Simulation summary

rev-vdW-DF2 gives the band of the symmetric Si-H stretch of SiH3 bonded to Ge (one mode per cell) at the reacting site after the step SiH4(g) → SiH3* + H* (at neighbouring atoms of two dimers in one row (bare Ge and bare Ge)) on Si(001)-2×1 surface without adsorbates (2.4 nm² cell) (remark: the product may have lower forms) a harmonic wavenumber of 2132 cm-1.